First-principles data

TASK on r2SCAN geometries gives GaAs:Mn (F-43m, N_Mn = 6.9×10²⁰ cm⁻³, 3.12% of Ga sites) (neutral impurities periodically arranged on sites of -43m symmetry, undoped crystal's r2SCAN cell dimensions, no spin-orbit interaction) (remark: not checked against measurements) a Fermi level depth below the valence band maximum (undoped host, rigid-band approximation, same hole concentration) of 0.236 eV and a DOS(EF) of the pristine host under equivalent rigid-band hole doping of 4.6e+21 per eV per cm³.
r2SCAN meta-GGA predicts that SiGe:Be (F-43m, N_Be = 7.3×10²⁰ cm⁻³, 3.12% of Si sites) (ordered alloy phase, periodic dopants in the neutral charge state, undoped r2SCAN lattice vectors, spin-orbit effects omitted) (remark: not checked against measurements) has a hole Fermi energy (Ev − EF) with the acceptors replaced by host atoms and their holes compensated by jellium of 0.447 eV.
HSE06 on r2SCAN geometries gives Ge-doped GaSb (F-43m, 6.25% of Sb sites substituted, 1.1×10²¹ cm⁻³) (periodic dopant array, charge state q = 0, cell fixed to the undoped r2SCAN+rVV10 lattice, no SOC) (remark: not checked against measurements) a hole Fermi energy (Ev − EF) with the acceptors replaced by host atoms and their holes compensated by jellium of 0.388 eV.
r2SCAN on r2SCAN+rVV10 geometries predicts that Ti-doped 2H-WSe₂ (P63/mmc) with 4.17% of W sites substituted (6.7×10²⁰ cm⁻³) (neutral dopants periodically arranged in the layered bulk, cell fixed to the undoped r2SCAN+rVV10 one, spin-orbit interaction omitted) (remark: not checked against measurements; the sampled k-points may miss some valleys) has a hole Fermi energy (Ev − EF) with the acceptors replaced by host atoms and their holes compensated by jellium of 0.391 eV.
HSE06 on r2SCAN+rVV10 geometries predicts that V-doped 2H-MoS₂ (P63/mmc) with 3.12% of Mo sites substituted (5.8×10²⁰ cm⁻³) (neutral dopants periodically arranged in the layered bulk, cell fixed to the undoped r2SCAN+rVV10 one, spin-orbit interaction omitted) (remark: not checked against measurements) has a distance of EF below the VB edge of 0.318 eV and a depth of the Fermi level below the CBM of 1.712 eV.
r2SCAN meta-GGA predicts that InAs:Sn (F-43m, N_Sn = 5.6×10²⁰ cm⁻³, 3.12% of As sites) (periodic dopant array, charge state q = 0, cell fixed to the undoped r2SCAN+rVV10 lattice, no SOC) (remark: not checked against measurements) has a Fermi level depth below the valence band maximum (undoped host, rigid-band approximation, same hole concentration) of 0.182 eV and a DOS(EF) of the pristine host under equivalent rigid-band hole doping of 4.7e+21 per eV per cm³.